Calculated properties

Calculations on triclinic Ca4 O12 Rh1 V3 (space group #2) with r2SCAN+U yield an enthalpy of formation of -2.73 eV/atom.
With DFT-r2SCAN, we obtain for orthorhombic Se4 Zr3 (space group #65) an Ep,mid/Ep,max of the three principal plasma energies of 0.75, a solar absorptance of a flat surface of 44 %, a luminous transmittance in daylight (200 nm film) of 0.00 %, a plasmonic figure of merit −ε′/ε″ at 555 nm of 0.25, a R(555 nm) of 34 % and a difference in %R between polarizations (λ = 555 nm) of 15 points.
Calculations on trigonal F1 K1 Mo1 O2 (space group #152) with r2SCAN+rVV10 yield an enthalpy of formation of -2.40 eV/atom.
Calculations on tetragonal Si1 Te1 Ti1 (space group #139) with the Boltzmann equation for a metal (on r2SCAN's electron-phonon coupling, with PBEsol's spin-orbit correction) yield a r2SCAN electron mean free path at 300 K, including any spin-orbit correction of 17.5 nm, a phonon contribution to the electrical resistivity at 300 K at the r2SCAN level, with any spin-orbit coupling (SOC) correction included of 26.52 μΩ cm, a r2SCAN square-wire resistivity ρ (w = 8 nm, T = 300 K, any SOC correction included) of 40.2 μΩ cm, a r2SCAN Drude scattering time τ of electrons at 300 K, including any SOC correction of 24.2 fs, a maximum-to-minimum directional resistivity ratio of 25.76 and an electrical resistivity due to phonon scattering at 300 K along the least resistive direction of 18.03 μΩ cm.
With DFT-r2SCAN, we obtain for orthorhombic Ge1 Nb2 (space group #70) an electrical resistivity of a square nanowire 8 nm wide at 300 K (r2SCAN) of 71.7 μΩ cm.
With DFT-PBEsol, we obtain for tetragonal Al2 Pd2 Sr1 (space group #139) a mean atomic volume of 20.1 Å³ per atom.
With r2SCAN with independent particles and HSE06's gap, at long wavelengths, we obtain for rhombohedral Ag1 S3 U1 (space group #161) a long-wavelength birefringence in the independent-particle approximation of 0.200 and a zero-frequency IPA refractive index n(0) of 3.33.
Calculations on hexagonal Bi3 In1 Li1 Pt4 (space group #187) with r2SCAN, intrinsic part, bands filled at 300 K yield a σSH (r2SCAN) of 41 ħ/e S/cm and a σSH (r2SCAN, spin ∥ spin current) of 339 ħ/e S/cm.
With r2SCANh, we obtain for tetragonal In4 O9 Ru1 Si2 Sn2 (space group #139) a low-frequency dielectric constant of 22.4.
Calculations on trigonal Cl8 Ge5 Te6 (space group #147) with r2SCAN+rVV10, from the optical spectrum yield a plasma frequency of the conduction electrons of 2.73 eV.
Calculations on orthorhombic S2 Te1 Y2 (space group #71) (temperature: 300) with r2SCAN+rVV10 yield a c-axis phonon thermal conductivity κph at T = 300 K (Boltzmann transport equation, r²SCAN meta-GGA) of 3.45 W/(m K).
Calculations on rhombohedral O3 Sb1 Sc1 (space group #148) with DFT-HSE06 yield a calculated smallest direct band-gap energy Eg,dir of 4.86 eV.
With DFT-r2SCAN, we obtain for NiAs-type NbS a theoretical density of 6.65 g/cm^3, an atomisation energy per atom of 5.77 eV/atom and a density of states at the Fermi level of 0.679 per eV per atom.
Calculations on a (001)-oriented monoclinic Al1 F5 Sn1 surface (space group #14) with DFT-r2SCAN yield an E_surf of 0.19 J/m^2.
Calculations on a (130)-oriented orthorhombic Hf12 Li3 Mg1 N16 surface (space group #71) with DFT-r2SCAN yield an E_surf of 1.80 J/m^2.
Calculations on orthorhombic Al2 Li1 P1 S2 (space group #58) with DFT-r2SCAN yield a mean atomic volume of 20.3 Å³ per atom.
With Boltzmann equation in r2SCAN+D4, with W's mass set to 96, we obtain for 3R-WS2 (space group R3m) (temperature: 300, mass of: W, mass: 96.0) a Tr(κph)/3 at T = 300 K from the phonon Boltzmann equation at the r2SCAN level, with one atomic species assigned a different mass of 90.77 W/(m K), an isotopically pure average lattice thermal conductivity at 300 K (r2SCAN, BTE, one element's mass changed) of 94.98 W/(m K), a mean relative phonon linewidth at 300 K (BTE, r2SCAN, one element's mass changed) of 0.18 %, a share of κ_lat due to interband phonon tunnelling at 300 K (r2SCAN, Boltzmann equation, mass substitution on one element) of 0.02 %, a relative weight of four-phonon processes in the scattering of heat-conducting phonons at 300 K after changing the mass of one atomic species (r2SCAN Boltzmann transport) of 2.3 % and a phonon MFP at 50% κL accumulation at 300 K from the r2SCAN BTE with the atomic mass of one element modified of 202.9 nm.
With DFT-r2SCAN, we obtain for Sc5Ta2B12 (space group P2/m) a theoretical density of 6.05 g/cm^3, an energy above the convex hull of competing phases of 15 meV per atom, an atomisation energy per atom of 6.70 eV/atom and a density of states at the Fermi level of 0.25 per eV per atom.
With r2SCAN+rVV10, we obtain for orthorhombic Hg1 Li2 Te2 (space group #43) a shear modulus of elasticity of 13 GPa and a Young's modulus (Y) of 34 GPa.
With phonons alone in r2SCAN, at 300 K, we obtain for tetragonal Li1 N4 Ti4 (space group #87) (spin-orbit: if heavy) a phonon contribution to the electrical resistivity at 300 K at the r2SCAN level, with any spin-orbit coupling (SOC) correction included of 21.29 μΩ cm and a r2SCAN electron mean free path at 300 K, including any spin-orbit correction of 6.3 nm.
With DFT-r2SCAN, we obtain for monoclinic As3 Hf2 Rb1 Te6 Zr4 (space group #12) a mean atomic volume of 31.3 Å³ per atom.
Calculations on cubic Cu1 Li1 Sb1 (space group #216) with DFT-PBEsol yield a shear modulus of elasticity of 28 GPa and a Young's modulus (Y) of 75 GPa.
Calculations on orthorhombic Cr2 Nb1 O14 Sb1 Y4 (space group #17) with r2SCAN+U yield an enthalpy of formation of -3.18 eV/atom.
With r2SCAN+rVV10, we obtain for tetragonal Cd1 S4 Si1 Tl2 (space group #121) a shear modulus of elasticity of 14 GPa and a Young's modulus (Y) of 38 GPa.